{"formula": "KTl2UI6", "sg": "R3", "xc": "r2SCAN+U", "minimum uranium–iodine bond distance d_min [angstrom]": 3.15, "minimum potassium–iodine bond distance d_min [angstrom]": 3.47, "minimum thallium–iodine bond distance d_min [angstrom]": 3.49}
{"formula": "CeIBr3", "sg": "C2/m", "xc": "r2SCAN+rVV10 shifted to the HSE06 gap", "index of refraction at 589 nm along a principal axis tilted 27° from a": 2.33, "n (E ∥ b, λ = 589 nm)": 2.25, "principal index of refraction at λ = 589 nm with vibration direction 23° from c": 3.23}
{"formula": "NiIrSi2", "sg": "Pmc21", "case": "193Ir Mössbauer spectrum", "xc": "r2SCAN", "δ(Ir) relative to metallic Ir [mm/s]": -0.14}
{"formula": "V3Ti2C4", "sg": "C2/m", "xc": "r2SCAN", "worst-axis ρ0λ [×10⁻¹⁶ Ω m²]": 20.5}
{"formula": "NdIrSi3", "sg": "I4mm", "xc": "r2SCAN", "Nd 5d orbital occupancy per atom": 2.3, "DOS-weighted average of E − EF over occupied Nd 5d states [eV]": -3.44, "Ir 5d orbital occupancy per atom": 8.1, "DOS-weighted average of E − EF over occupied Ir 5d states [eV]": -3.95, "Si 3p orbital occupancy per atom": 2.7, "DOS-weighted average of E − EF over occupied Si 3p states [eV]": -4.26}
{"formula": "Al8W2V", "sg": "C2/m", "xc": "r2SCAN", "bulk modulus B [GPa]": 142}
{"formula": "FrVI3", "sg": "P63/mmc", "xc": "r2SCAN+U+rVV10", "mean Bader atomic volume of francium [Å3]": 44.2, "mean Bader atomic volume of vanadium [Å3]": 13.1, "mean Bader atomic volume of iodine [Å3]": 46.2}
{"formula": "Cr2Ba2RbF11", "sg": "I4/mmm", "xc": "r2SCAN+U", "average Rb Bader charge [e]": 0.94, "average Ba Bader charge [e]": 1.74, "average Cr Bader charge [e]": 2.04, "average F Bader charge [e]": -0.77}
{"formula": "ScRb3O3", "sg": "C2/m", "xc": "r2SCAN shifted to the HSE06 gap", "refractive index in the long-wavelength limit": 1.70, "ε_inf": 2.89, "refractive index at 589 nm": 1.73, "long-wavelength birefringence": 0.057, "Δn(589 nm)": 0.060, "Abbe number": 34}
{"formula": "Zn2YLaAs2O2", "sg": "P4mm", "xc": "HSE06", "theoretical energy gap [eV]": 1.6}
{"formula": "MnMg4O5", "sg": "C2/m", "xc": "r2SCAN+U", "energy separation to the next valence band of the same spin [eV]": 0.05}
{"formula": "RhCu3K2F12", "sg": "P-1", "xc": "r2SCAN+U", "net magnetization [μB per atom]": 0.1}